Calculated properties

r2SCAN+rVV10 run on orthorhombic Mn3Re3Cd2Ge4 [#65] (remark: doubtful: the cell and its end members may not have kept one structure) finished: mixing enthalpy with respect to P6/mmm Mn3CdGe2 and P6/mmm Re3CdGe2 = -39.23 meV per atom
r2SCAN+rVV10 run on orthorhombic MnRe5Cd2Ge4 [#65] (remark: not the ground state; doubtful: the cell and its end members may not have kept one structure) finished: mixing enthalpy with respect to P6/mmm Mn3CdGe2 and P6/mmm Re3CdGe2 = -24.89 meV per atom